Computed values

We ran hybrid DFT (HSE06) on Na$_{2}$CoSe$_{2}$ in Ibam, orthorhombic (collinear up-up-down state) and found that its magnetic moment per atom is 0.20 μB per atom. When XeCl$_{2}$ in I4/mmm, tetragonal is calculated with r²SCANh, the theoretical band gap is 4.30 eV.